Simulation summary

When Cl substituting for Cu at the coincidence interface of Al-terminated θ-CuAl2(001) with O-terminated α-quartz SiO2(0001) (one solute atom per 1.08 nm², matched at 3:5 surface cells, rotated by 15°, SiO2 strained by 3.5% and -0.4%) is calculated with DFT (r2SCAN) (remark: not checked against measurements; an idealized interface, with no sites tried inside the SiO2; the partner has distorted; a lower structure may exist; the solute relaxes over 1 Å off that site), the segregation energy from its most stable form, off the lattice sites beside an empty Cu site, in bulk CuAl2 (negative if bound) (most stable site) is -3.33 eV.